Computed values

Crystal & Space group & Functional & Result \\
\hline
GdZn2 & Imma & r2SCAN & number of 5d electrons per gadolinium atom in filled states 2.8; barycentre of the filled part of the Gd 5d band referenced to the Fermi energy -1.88 eV; number of 4f electrons per gadolinium atom in filled states 7.0; barycentre of the filled part of the Gd 4f band referenced to the Fermi energy -5.38 eV; number of 3d electrons per zinc atom in filled states 9.9; barycentre of the filled part of the Zn 3d band referenced to the Fermi energy -7.27 eV \\
In7Bi & I4/mmm & r2SCAN & number of 5s electrons per indium atom in filled states 1.4; barycentre of the filled part of the In 5s band referenced to the Fermi energy -4.50 eV; number of 5p electrons per indium atom in filled states 1.7; barycentre of the filled part of the In 5p band referenced to the Fermi energy -3.56 eV; number of 6s electrons per bismuth atom in filled states 1.8; barycentre of the filled part of the Bi 6s band referenced to the Fermi energy -10.66 eV \\
RhGaSn & F-43m & r2SCAN & number of 4d electrons per rhodium atom in filled states 8.5; barycentre of the filled part of the Rh 4d band referenced to the Fermi energy -2.68 eV; number of 4s electrons per gallium atom in filled states 1.2; barycentre of the filled part of the Ga 4s band referenced to the Fermi energy -6.66 eV; number of 4p electrons per gallium atom in filled states 2.0; barycentre of the filled part of the Ga 4p band referenced to the Fermi energy -3.71 eV \\
TaNb5W4 & P4/mmm & r2SCAN & number of 5d electrons per tantalum atom in filled states 3.9; barycentre of the filled part of the Ta 5d band referenced to the Fermi energy -1.66 eV; number of 4d electrons per niobium atom in filled states 4.3; barycentre of the filled part of the Nb 4d band referenced to the Fermi energy -2.03 eV; number of 5d electrons per tungsten atom in filled states 4.9; barycentre of the filled part of the W 5d band referenced to the Fermi energy -1.97 eV \\
Ca2LaCo4Ga2 & C2/m & r2SCAN & number of 5d electrons per lanthanum atom in filled states 2.2; barycentre of the filled part of the La 5d band referenced to the Fermi energy -2.23 eV; number of 4f electrons per lanthanum atom in filled states 0.2; barycentre of the filled part of the La 4f band referenced to the Fermi energy -1.54 eV; number of 3d electrons per cobalt atom in filled states 7.9; barycentre of the filled part of the Co 3d band referenced to the Fermi energy -2.05 eV \\
Sc3TiNb3N8 & R-3m & r2SCAN & number of 2p electrons per nitrogen atom in filled states 4.1; barycentre of the filled part of the N 2p band referenced to the Fermi energy -4.54 eV \\
Ca3Ga4Al7 & C2/m & r2SCAN & number of 4s electrons per gallium atom in filled states 1.1; barycentre of the filled part of the Ga 4s band referenced to the Fermi energy -6.87 eV; number of 4p electrons per gallium atom in filled states 2.6; barycentre of the filled part of the Ga 4p band referenced to the Fermi energy -3.20 eV; number of 3p electrons per aluminum atom in filled states 2.2; barycentre of the filled part of the Al 3p band referenced to the Fermi energy -3.68 eV \\
UPtGa5 & P4/mmm & r2SCAN & number of 4s electrons per gallium atom in filled states 1.0; barycentre of the filled part of the Ga 4s band referenced to the Fermi energy -6.60 eV; number of 4p electrons per gallium atom in filled states 1.9; barycentre of the filled part of the Ga 4p band referenced to the Fermi energy -3.72 eV \\
MnH2Se2O8 & P21/c & r2SCAN+U & number of 3d electrons per manganese atom in filled states 5.1; normalized first moment of the occupied Mn 3d projected density of states about the VBM -1.83 eV; number of 1s electrons per hydrogen atom in filled states 0.3; normalized first moment of the occupied H 1s projected density of states about the VBM -8.36 eV; number of 4p electrons per selenium atom in filled states 1.4; normalized first moment of the occupied Se 4p projected density of states about the VBM -6.76 eV \\
LaUBe26 & F432 & r2SCAN & number of 5d electrons per lanthanum atom in filled states 2.2; barycentre of the filled part of the La 5d band referenced to the Fermi energy -2.55 eV; number of 4f electrons per lanthanum atom in filled states 0.1; barycentre of the filled part of the La 4f band referenced to the Fermi energy -2.08 eV; number of 6d electrons per uranium atom in filled states 2.7; barycentre of the filled part of the U 6d band referenced to the Fermi energy -2.77 eV \\
NiCoAsO6 & P-31c & r2SCAN+U & number of 3d electrons per nickel atom in filled states 8.1; barycentre of the filled part of the Ni 3d band referenced to the Fermi energy -2.96 eV; number of 3d electrons per cobalt atom in filled states 6.9; barycentre of the filled part of the Co 3d band referenced to the Fermi energy -3.79 eV; number of 4s electrons per arsenic atom in filled states 0.6; barycentre of the filled part of the As 4s band referenced to the Fermi energy -9.69 eV \\
BiRh2Se2 & P21/m & r2SCAN & number of 6s electrons per bismuth atom in filled states 1.8; barycentre of the filled part of the Bi 6s band referenced to the Fermi energy -11.41 eV; number of 6p electrons per bismuth atom in filled states 3.0; barycentre of the filled part of the Bi 6p band referenced to the Fermi energy -3.50 eV; number of 4d electrons per rhodium atom in filled states 8.2; barycentre of the filled part of the Rh 4d band referenced to the Fermi energy -2.80 eV \\
BiNiAtO6 & P-31c & r2SCAN+U & number of 6p electrons per astatine atom in filled states 1.6; normalized first moment of the occupied At 6p projected density of states about the VBM -6.38 eV; number of 2p electrons per oxygen atom in filled states 4.9; normalized first moment of the occupied O 2p projected density of states about the VBM -3.14 eV \\
Ni5Se8 & F-43m & r2SCAN & number of 3d electrons per nickel atom in filled states 8.6; barycentre of the filled part of the Ni 3d band referenced to the Fermi energy -2.71 eV; number of 4p electrons per selenium atom in filled states 4.4; barycentre of the filled part of the Se 4p band referenced to the Fermi energy -3.90 eV \\
HoPdGa & Pnma & r2SCAN & number of 4p electrons per gallium atom in filled states 2.3; barycentre of the filled part of the Ga 4p band referenced to the Fermi energy -2.53 eV \\
Hg2P3Cl & C2/c & r2SCAN & number of 5d electrons per mercury atom in filled states 9.9; normalized first moment of the occupied Hg 5d projected density of states about the VBM -6.75 eV; number of 3p electrons per phosphorus atom in filled states 3.6; number of 3p electrons per chlorine atom in filled states 5.7; normalized first moment of the occupied Cl 3p projected density of states about the VBM -2.27 eV \\